Computed values

compound  system  functional  remark  isotropic ⁶⁷Zn hyperfine coupling constant [MHz]  smallest-magnitude principal value of the ⁶⁷Zn hyperfine tensor [MHz]  intermediate-magnitude ⁶⁷Zn A-tensor principal component [MHz]  ⁶⁷Zn HFC tensor principal value of greatest magnitude [MHz]
amorphous phase of In-Ga-Zn-O with 1:1:4 cation stoichiometry  Zn atom (neighbours O at 1.93, 1.96 and 2.01 Å; H at 1.75 Å; nearest metal Ga at 2.94 Å; 1.75 Å from the defect) at an O vacancy holding one H (charge 0; as H on metal; the missing O was bonded to 1 Ga and 2 Zn; nearest metals Ga at 1.9 Å, Zn at 2.0 Å, Zn at 2.3 Å, In at 2.8 Å and Zn at 3.5 Å)  LAK on r2SCAN geometries  not checked against measurements; a learned potential made the glass; it may ionize in a larger cell; the isotropic part lacks core polarization; this form is never the stable one in HSE06  9.3  8.3  8.8  10.8
amorphous ternary oxide containing gallium and zinc in a mole ratio of 2 to 1  Zn atom (neighbours O at 1.97, 1.97, 2.10 and 2.10 Å; nearest metal Ga at 2.84 Å; 3.76 Å from the defect) at an O vacancy holding one H (charge 0; as H on metal; the missing O was bonded to 2 Ga and 1 Zn; nearest metals Zn at 1.7 Å, Ga at 1.8 Å, Ga at 2.2 Å, Zn at 3.8 Å and Zn at 3.8 Å)  DFT-r2SCAN  not checked against measurements; a learned potential made the glass; the structure isn't a minimum in HSE06; it may ionize in a larger cell; the isotropic part lacks core polarization; this form is never the stable one in HSE06  28.1  26.8  27.5  29.9